We ran PBE0 on the Mg<sub>Zr</sub>-Sr<sub>Zr</sub> complex in monoclinic ZrO<sub>2</sub> [P2<sub>1</sub>/c] (remark: the host may rearrange around Mg_Zr–Sr_Zr(0)) and found that its metastable (0/-) CTL above the VBM is 1.54 eV.
We ran r2SCAN on the Ba<sub>Hf</sub>-In<sub>Hf</sub> complex in m-HfO<sub>2</sub> (remark: the host may rearrange around Ba_Hf–In_Hf(-1)) and found that its metastable (-/2-) CTL above the VBM is 1.15 eV.